Cs2TeI6 [Fm-3m] was studied in HSE06 + spin-orbit coupling, where its undoped conductivity over relaxation time (900 K) equals 0.00099 ×10¹⁸ per Ω m s. Ba2ZrSe2S2 [I4/mmm] was studied in r²SCAN + spin-orbit coupling (remark: The undoped crystal's own electrons and holes change the coefficient by 10 μV/K or more up to 10¹⁸ per cm³ at 600 K and up to 10¹⁹ at 900 K, and the second set's often at heavier doping and lower temperature too. Those values, of which some even have their sign reversed, hang on the gap, and on giving electrons and holes the same relaxation time. r2SCAN usually makes a gap too narrow. HSE06 gives these bands a gap of 1.03 eV), where its undoped conductivity over relaxation time (a, 300 K) equals 1.2e-05 ×10¹⁸ per Ω m s, its undoped conductivity over relaxation time (a, 600 K) equals 0.022 ×10¹⁸ per Ω m s, its undoped conductivity over relaxation time (a, 900 K) equals 0.36 ×10¹⁸ per Ω m s, its undoped conductivity over relaxation time (c, 300 K) equals 5.5e-06 ×10¹⁸ per Ω m s, its undoped conductivity over relaxation time (c, 600 K) equals 0.0067 ×10¹⁸ per Ω m s and its undoped conductivity over relaxation time (c, 900 K) equals 0.077 ×10¹⁸ per Ω m s. Within r²SCAN + spin-orbit coupling, HfTi2Pd4Sb4 [I-42m, #121] (remark: The undoped crystal's own electrons and holes change the coefficient by 10 μV/K or more up to 10¹⁸ per cm³ at 600 K and up to 10¹⁹ at 900 K, and the second set's often at heavier doping and lower temperature too. Those values hang on the gap, and on giving electrons and holes the same relaxation time) is found to have a undoped conductivity over relaxation time (600 K) of 0.011 ×10¹⁸ per Ω m s and a undoped conductivity over relaxation time (900 K) of 0.21 ×10¹⁸ per Ω m s. Pb3SnTe4 [Pm-3m, #221] was studied in r²SCAN + spin-orbit coupling (remark: The undoped crystal's own electrons and holes change the coefficient by 10 μV/K or more up to 10¹⁹ per cm³ at 300 K, up to 10²⁰ at 600 K and up to 10²⁰ at 900 K, and the second set's often at heavier doping and lower temperature too. Those values, of which some even have their sign reversed, hang on the overlap, and on giving electrons and holes the same relaxation time. r2SCAN can close a real gap. HSE06 gives these bands no gap), where its undoped conductivity over relaxation time (300 K) equals 3.0 ×10¹⁸ per Ω m s, its undoped conductivity over relaxation time (600 K) equals 4.7 ×10¹⁸ per Ω m s and its undoped conductivity over relaxation time (900 K) equals 7.8 ×10¹⁸ per Ω m s.